DFT results

Within r2SCAN, Sc3In3YN7 (R3m) is found to have a density of 6.393 g/cm³, a mean distance to the nearest neighbour of 2.299 Å, a lattice constant a of 3.293 Å, a lattice constant c of 55.27 Å and a mean distance from the Y site to its 6 nearest neighbours of 2.358 Å.